Within optB88-vdW//rev-vdW-DF2, atomic H adsorbed on Si-terminated CoSi2(111) precovered with 0.7 iPr-dad per nm² (1.49 nm² cell, iPr-dad: 1,4-diisopropyl-1,4-diazabutadiene) (remark: the same calculation in rev-vdW-DF2 missed its lab check on clean surfaces; the clean surface's cell may differ in width) is found to have a shift in adsorption energy vs. the clean surface (positive if weaker) of 0.03 eV. A Ga atom (bonded to 4 O; 2.56 Å from the defect) at interstitial H (charge -1; as a hydroxyl; nearest metals Ga at 2.3 Å, Ga at 2.6 Å, In at 2.6 Å, Ga at 2.6 Å and In at 2.7 Å) in non-crystalline In-Ga oxide of metal composition In:Ga = 1:1 was studied in r²SCAN (remark: such values missed their lab check; a learned potential made the glass; metals trap two of the electrons, and in HSE06 such forms are almost never as stable as charge +1; includes a lasting rearrangement of the glass), where its ⁷¹Ga quadrupole coupling C_Q (eQV_zz/h) equals 19.9 MHz and its asymmetry parameter of the nuclear quadrupole interaction equals 0.38. Within RPBE//rev-vdW-DF2, the reaction ZrCp2Cl* → ZrCpCl* + (Cp)* on Si-terminated ZrSi2(021) (axes c < a < b) (remark: this method puts whole depositions too far uphill) is found to have a reaction energy at infinite separation of the adsorbed species of -0.22 eV. NH adsorbed on Al/Co-terminated CoAl(110) precovered with 14.3 Al per nm² (0.91 nm² cell) was studied in rev-vdW-DF2, where its net Bader charge of the adsorbate equals -1.68 e, its ΔWF on adsorption equals -0.28 eV and its top harmonic vibrational frequency of the adsorbed species equals 3371 1/cm. Within r2SCAN on PBEsol geometries, amorphous Ir36Ta24N40 (melt-quenched) (remark: some light atoms bonded to each other; its elements have begun to separate, so it may depend on the cell's size; not fully relaxed; a learned potential made the glass) is found to have a D(EF) of 0.41 states/(eV atom). The Si_Hf–Ti_Hf complex in o-HfO2 in Pca2_1, no. 29 (charge +1, spin 1/2, about C1 symmetry, nucleus: Ti with 6 O at 1.84 to 2.24 Å, part of the defect, 5.13 Å from the atom with the most spin) was studied in r2SCAN on HSE06 geometries (remark: transition-metal guests' couplings missed their lab check; a lower, rearranged state exists; the electron may be partly the host's own; in a test radical the isotropic part was over 25% off the all-electron value), where its isotropic HFCC of titanium-47 equals 0.03 MHz and its A_dip(⁴⁷Ti) (A∥ = A_iso + 2A_dip) equals -0.04 MHz. an anatase TiO2 supercell of 12 formula units containing 3 substitutional B (Ti site) and 1 interstitial B (most stable configuration found, fully relaxed cell, P1 symmetry, ideal anatase axes with a ≤ b) was studied in GGA-PBEsol (remark: the same calculation in r2SCAN+rVV10 missed its lab check), where its a-axis soft-mode frequency equals 420 1/cm, its soft-mode wavenumber along b equals 179 1/cm, its c-axis soft-mode frequency equals 333 1/cm, its a-axis soft-mode contribution normalized to the a-axis ionic dielectric constant equals 0.10, its soft-mode dielectric strength normalised to the sum over all polar phonons (E ∥ b) equals 0.08 and its fraction of the c-axis ionic permittivity due to the soft mode equals 0.11. Within r²SCAN, a Ga atom (bonded to 4 O; 3.14 Å from the defect) at an O vacancy (charge 0; the missing O was bonded to 3 Ga; nearest metals Ga at 1.5 Å, Ga at 1.9 Å, Ga at 2.2 Å, Ga at 3.1 Å and Zn at 3.4 Å) in non-crystalline Ga-Zn oxide of metal composition Ga:Zn = 2:1 (remark: such values missed their lab check; a learned potential made the glass; includes a lasting rearrangement of the glass) is found to have a ⁷¹Ga quadrupole coupling C_Q (eQV_zz/h) of -8.9 MHz and an asymmetry parameter of the nuclear quadrupole interaction of 0.64.